crystal, symmetry, theory, volume [Å³/atom]
K₂Na₂SiCN₄, Cm, r2SCAN, 17.8